transition-state theory on HSE06-D3(BJ)//r²SCAN+rVV10 with a ωB97M-V cluster correction gives the etch step (*Si)SiH2(OH) + H2O(g) → *SiH + SiH2(OH)2(g) (H2O breaking the last Si-Si back bond) on Si(111) with a monolayer of H (one on each outermost Si atom) (cell area 1.15 nm²) (remark: r2SCAN+rVV10 missed its lab check on barriers) a log10 of the rate of crossing the barrier in s⁻¹ (from the gas at 1 Torr, per free site, 25 °C) of -16.3, a log10 of the rate of crossing the barrier in s⁻¹ (from the gas at 1 Torr, per free site, 250 °C) of -8.3, a log10 of the rate of crossing the barrier in s⁻¹ (from the gas at 1 Torr, per free site, 600 °C) of -4.0, a log10 of the rate constant of crossing the barrier in s⁻¹ (from the adsorbed state, 25 °C) of -11.8, a log10 of the rate constant of crossing the barrier in s⁻¹ (from the adsorbed state, 250 °C) of -1.9 and a log10 of the rate constant of crossing the barrier in s⁻¹ (from the adsorbed state, 600 °C) of 3.3.
transition-state theory on RPBE//r²SCAN+rVV10 predicts that the reaction O-H* + Si(nPr)Cl3 → O-Si(nPr)Cl2* + HCl (first ligand exchange) on amorphous SiO2 with 4.1 OH per nm² (1.45 nm² cell) (remark: r2SCAN+rVV10 missed its lab check on barriers; a higher saddle may lie on the way; one patch of a glass that a learned potential made) has a log10 of the rate of crossing the barrier in s⁻¹ (from the gas at 1 Torr, per free site, 100 °C) of -21.2, a log10 of the rate of crossing the barrier in s⁻¹ (from the gas at 1 Torr, per free site, 200 °C) of -17.0, a log10 of the rate of crossing the barrier in s⁻¹ (from the gas at 1 Torr, per free site, 300 °C) of -14.3 and a log10 of the rate of crossing the barrier in s⁻¹ (from the gas at 1 Torr, per free site, 400 °C) of -12.3.